First-principles data

formula & case & functional & remark & result \\
\hline
amorphous In-Ga-Zn oxide (In:Ga:Zn = 1:1:4) & O atom (neighbours Zn at 1.87 Å (which has 4 O), Zn at 2.07 Å (4 O), In at 2.10 Å (5 O), Zn at 2.44 Å (5 O); 3.99 Å from the defect) at an O vacancy (charge 0; the missing O was bonded to 1 Ga and 2 Zn; nearest metals Ga at 1.5 Å, Zn at 1.7 Å, Zn at 1.7 Å, Zn at 3.4 Å and Zn at 3.4 Å) & LAK with a full core hole on r²SCAN geometries & such values missed their lab check; a learned potential made the glass & oxygen K-edge absorption threshold shift ΔE relative to the same atom in the absence of the defect -0.07 eV; O K-edge absorption centroid shift relative to the same atom without the defect -0.39 eV \\
hydroxylated m-HfO$_2$(001) with 7.6 bridging OH/nm² & band of the bend of OH bonded to two Hf (the 2nd highest in wavenumber of 3 such; 4 modes per cell) at the reacting site before the step O-H* + HfCl4 → O-HfCl3* + HCl, 1.1 nm² supercell & DFT (PBEsol) & such values missed their lab check in r2SCAN+rVV10 & intensity-weighted mean harmonic frequency 661 cm⁻¹ \\